{"compound": "molybdenite (molybdenum disulfide)", "space_group": "P6_3/mmc, hexagonal", "system": "boron dopant on a sulfur site", "method": "HSE06", "shortest B–Mo separation, defect charge 0 [angstrom]": 2.08, "B dopant offset from the lattice site at q = 0 [angstrom]": 0.62}